Calculated properties

optB88-vdW run on tetragonal Te2 Zr3 (I4/mmm) finished: computed E_gap = 0.00 eV
RS-DDH run on triclinic Ag1 Ga1 P2 S1 Se5 (P1) finished: computed E_gap = 1.54 eV
r2SCANh run on tetragonal ordered KMg0.5Cd0.5P (P-4m2), constrained to the K2MgCdAs2 lattice finished: computed E_gap = 1.69 eV
HISS run on cubic Co1 Mn1 Rh1 Si1 (F-43m) finished: computed E_gap = 0.00 eV
LDA (VWN) run on monoclinic Co2 Cr1 Ni2 (C2/m) (remark: doubtful) finished: computed E_gap = 0.00 eV
HSE06 run on trigonal Al5 N6 Sc1 (P31m) finished: computed E_gap = 5.25 eV
PBEsol run on monoclinic Cl4 Rb1 S1 Ta1 (C2), under biaxial strain of -2% in the (010) plane finished: computed E_gap = 2.30 eV
HSE06 run on RbNS3 (R3m) (remark: doubtful: it relaxed to a cell whose proportions differ from the given one's by over 8%) finished: computed E_gap = 0.62 eV
PBEsol run on rhombohedral Ba1 I1 O6 Rb1 Sr1 (R3), constrained to the CsBaSrO6I lattice finished: computed E_gap = 2.30 eV
HSE06 run on orthorhombic Al3 Cu2 Ni1 (Cmmm), constrained to the PtCu2Al3 lattice finished: computed E_gap = 0.00 eV
PBEsol+DMFT run on tetragonal Ru1 Si1 V1 (I4mm) finished: computed E_gap = 0.00 eV
HSE03 run on rhombohedral Co2 Pd1 Sn4 (R-3m), +2.25% (0001) biaxial strain, out-of-plane dimension fixed finished: computed E_gap = 0.00 eV